DFT results

Crystal, Symmetry, Method, Result
InTiTe2, R3m, r2SCAN+rVV10, states at Fermi level with spin-orbit coupling 0.22 per eV per atom
Y2FeRhAl4, Amm2, DFT (r2SCAN), mean Bader charge (Y) 1.61 e; mean Bader charge (Fe) -2.49 e; mean Bader charge (Rh) -3.58 e; mean Bader charge (Al) 0.71 e
Rh5PtGa6, Immm, DFT (r2SCAN), elastic constant (C11) 284 GPa; elastic constant (C12) 180 GPa; elastic constant (C13) 158 GPa; elastic constant (C22) 250 GPa; elastic constant (C23) 182 GPa; elastic constant (C33) 284 GPa
Ta6Mo, I4/mmm, DFT (r2SCAN), elastic constant (C11) 300 GPa; elastic constant (C12) 171 GPa; elastic constant (C13) 167 GPa; elastic constant (C33) 288 GPa; elastic constant (C44) 59.3 GPa; elastic constant (C66) 60.9 GPa